Ti₂TaZn₆ (space group P6/mmm), (10-10) surface plane, film 6.3 angstroms in thickness
functional: DFT-PBEsol
work function φ: 4.81 eV